Computed values

Within HSE06-D3(BJ)//r2SCAN+rVV10, the etch step F2(g) → 2 F (together on a further Si), with the surface's Si-Si and Si-H parted, and Si-H formed (the first reaction of F2 near the Si-Si dimer bond of (*Si)2(*SiH)SiF) on Si(100)-(2×1) slab fully H-capped at the dimers, one H per dimer atom (1.18 nm² surface cell) (remark: r2SCAN+rVV10 missed its lab check on barriers; another bond may react more easily; other bonds change too; the saddle may be that of another motion) is found to have an energy barrier for the back reaction of 7.29 eV.
Within HSE06, a Ge DB (Si3≡Ge•) near the relaxed-Si0.75Ge0.25(001)/SiO2 interface (0.5 Å into the Si0.75Ge0.25 from interface 2, total charge 0, reaction: Ge• + H2O → Ge-OH + H) (remark: one path at one site in one model; the released atom ends up bonded, not free; an end point may not be fully relaxed; not checked against measurements) is found to have a barrier height for the reverse reaction of 0.69 eV.
Within r2SCAN+rVV10, the reaction O-InMe2* → O-In(CH2)* + CH4 (hydrogen transfer between ligands; following O-H* + InMe3 → O-InMe2* + CH4; the grafted In is bonded to one O and one OH of the surface) on hydroxylated bixbyite In2O3(111) with 3.4 bridging OH/nm² (1.78 nm² surface cell) (remark: not checked against measurements; a spin crossing wasn't calculated; charge probably enters the slab's conduction band, so it's sensitive to the k-mesh and method) is found to have an Ea,rev (from an intermediate) of 0.78 eV.
a Si dangling bond (backed by three O) near the interface of SiO2 on the polar faces of 4H-SiC (4.6 Å into the amorphous SiO2 from interface 1, the Si face, (0001), of 4H-SiC against SiO2, total charge 0, reaction: Si-H + H2S → Si-SH + H2) was studied in RPBE (remark: one path at one site in one model; an end point may not be fully relaxed; the path dips below its end; the products have a lower arrangement; not checked against measurements), where its barrier height for the reverse reaction equals 2.06 eV and its energy difference between final and initial states, E_f − Ei equals -0.37 eV.